We ran WC on TaCo4Au in F-43m and found that its density of states within about 0.2 eV of the Fermi level is 1.456 states/eV per atom, its spin polarisation near the Fermi level is -59.30 % and its largest spin moment on one atom is 0.781 μB.
When MgPdNiIn in F-43m is calculated with DFT-PBEsol, the density of states within about 0.2 eV of the Fermi level is 0.491 states/eV per atom, the mean Fermi velocity is 7.167 10⁵ m/s, the shear modulus (Hill average) is 33.47 GPa, the Young's modulus (Hill average) is 92.08 GPa, the elastic constant C11 is 135.1 GPa and the elastic constant C12 is 117.6 GPa.